DFT results

[r2SCAN meta-GGA] AgCa₂Ge₂ in No. 12: volume = 23 Å^3/atom